First-principles data

Formula	System	Functional	Remark	Result
clean monoclinic HfO2(-111) surface	one impact of a neutral 50 eV Ar atom, incident along the normal, aimed at a point 0.1 Å from the middle of the widest gap between the top atoms, on a line that passes 0.30 Å from O 2.0 Å below the top and 1.78 Å from Hf 1.5 Å below the top, slab at 0 K, depths below the host's highest atom, negative above it	r2SCAN molecular dynamics	one trajectory, not a mean	distance from the projectile to its nearest atom (at 24.8 fs) 1.42 Å; distance from the projectile to its nearest atom (at 29.8 fs) 1.54 Å; distance from the projectile to its nearest atom (at 72.3 fs) 2.35 Å; distance from the projectile to its nearest atom (at 146.2 fs) 2.41 Å; distance from the projectile to its nearest atom (at 188.6 fs) 2.20 Å; distance from the projectile to its nearest atom (at 272.8 fs) 2.29 Å
bare Pt(111) surface	one impact of a neutral 6.8 eV Xe atom, θi = 45° from the normal, impact parameters b1 = 1.30 Å and b2 = 0.93 Å (both top-layer Pt), Ts = 0 K, depth = 0 at the topmost host atom, negative above	r2SCAN molecular dynamics	one trajectory, not a mean	distance from the projectile to its nearest atom (at 1.3 fs) 4.45 Å; distance from the projectile to its nearest atom (at 24 fs) 3.89 Å; distance from the projectile to its nearest atom (at 44.4 fs) 3.44 Å; distance from the projectile to its nearest atom (at 64.9 fs) 3.06 Å; distance from the projectile to its nearest atom (at 85.6 fs) 2.80 Å; distance from the projectile to its nearest atom (at 107.5 fs) 2.40 Å